Calculated properties

crystal	system	method	remark	shift of the vacuum level by the adsorbate (relative to the adsorbate-free surface) [eV]
clean monoclinic HfO2(-111) surface	adsorbed product of the step ZrCp(NMe2)3 → Zr(C5H5)(NMe2)2* + NMe2*, coverage 0.76 per nm²	r²SCAN on r²SCAN+rVV10 geometries	the product may have lower forms	-0.93
α-cristobalite SiO2(101) surface with 2.4 OSi(CH3)3 and 2.4 OH groups per nm²	intact adsorbed SiH(NMe2)3, coverage 0.61 per nm²	r²SCAN on r²SCAN+rVV10 geometries	one of several forms of this termination	-0.25